DFT results

When ordered In0.25Ga0.75Te (P3m1) ((0001) plane strained biaxially by +2%) is calculated with PBE+D3(BJ), the cell volume per atom is 32.0 Å³ per atom.
When ordered Al0.875Ga0.125As (Pm) is calculated with GFN1-xTB (tight binding), the cell volume per atom is 22.0 Å³ per atom.